Calculated properties

We ran r2SCAN+D3(BJ) on Pt5 S1 Se4 Te5 in No. 156 (biaxial ε$_{∥}$ = +0.5%, (0001) plane) and found that its computed E$_{gap}$ is 0.00 eV.
When C$_{16}$H$_{24}$B$_{2}$P$_{2}$ in No. 2 (at a pressure of 2 GPa) is calculated with HSE06+D3(BJ), the computed E$_{gap}$ is 4.79 eV.
We ran HSEsol on As1 Cr1 Se4 in No. 12 (uud state) and found that its computed E$_{gap}$ is 0.00 eV.
When Cr1 O6 Pb2 W1 in No. 225 (-1.6% [110] uniaxial strain) is calculated with r2SCAN, the computed E$_{gap}$ is 0.00 eV.
We ran PBEsol on Ge1 Si2 Sn1 in No. 10 (biaxial ε$_{∥}$ = +0.5%, (010) plane) and found that its computed E$_{gap}$ is 0.00 eV.
When In3 La1 Se6 Y2 in No. 12 (C2/m site ordering, fraction of unlike pairs = 67%) is calculated with HSE06, the computed E$_{gap}$ is 1.46 eV.
When WNi8 in I4/mmm is calculated with HSE12, the computed E$_{gap}$ is 0.00 eV.
We ran LDA on Cu1 Mn3 Pt12 in No. 123 and found that its computed E$_{gap}$ is 0.00 eV.